amorphous SiO2 with 4.1 OH per nm², reaction O-H* + Ru(tmm)(CO)3 → O-Ru(CO)3(tmm·H)* (Ru(tmm)(CO)3 = tricarbonyl(trimethylenemethane)ruthenium) at a full inhibitor layer of (tert-butyl)(dimethylamino)dimethylsilane (bound by SiMe2(tBu)(NMe2) + H* → SiC6H15* + C2H7N; 2.1 per nm²), 1.45 nm² cell, gas at 10 Pa; transition-state theory on ωB97M-V//r²SCAN+rVV10 (remark: not checked against measurements; from a constrained structure, not a true saddle; one patch of a glass that a learned potential made; the product can fall back, so it assumes a further step that takes 1 s; the slab has a lower form; with estimated vibrations); log10 of the net rate per site in s⁻¹, ignoring competing reactions (150 °C) -15.8; log10 of the net rate per site in s⁻¹, ignoring competing reactions (250 °C) -15.5; log10 of the net rate per site in s⁻¹, ignoring competing reactions (350 °C) -15.3
amorphous Si3N4 surface with 4.3 F atoms and 4.3 NH groups per nm², reaction Ru(tmm)(CO)3 → Ru(tmm)(CO)2* + CO (Ru(tmm)(CO)3 = tricarbonyl(trimethylenemethane)ruthenium), 1.16 nm² cell, gas at 10 Pa; transition-state theory on rev-vdW-DF2//r²SCAN+rVV10 (remark: this method missed its lab check on sticking probabilities; its edge-sharing tetrahedra may be unusually reactive; one patch of a glass that a learned potential made; the slab has a lower form; with estimated vibrations); log10 of the net rate per site in s⁻¹, ignoring competing reactions (150 °C) -16.3; log10 of the net rate per site in s⁻¹, ignoring competing reactions (250 °C) -13.1; log10 of the net rate per site in s⁻¹, ignoring competing reactions (350 °C) -11.0; log10 of the net rate per site in s⁻¹, ignoring competing reactions (450 °C) -9.4
clean Ru(0001), reaction [C2H3O2]* + RuCp2 → C5H5* + [C2H3O2]Ru(C5H5)* (RuCp2 = bis(cyclopentadienyl)ruthenium) at a full inhibitor layer of acetic acid (bound by AcOH → C2H3O2* + ½ H2; 7.6 per nm²), 1.57 nm² cell, gas at 10 Pa; transition-state theory on rev-vdW-DF2//r²SCAN+rVV10 (remark: not checked against measurements; from a constrained structure, not a true saddle; the final products' energy is unknown; with estimated vibrations); log10 of the net rate per site in s⁻¹, ignoring competing reactions (150 °C) -70.8; log10 of the net rate per site in s⁻¹, ignoring competing reactions (250 °C) -57.4; log10 of the net rate per site in s⁻¹, ignoring competing reactions (350 °C) -48.2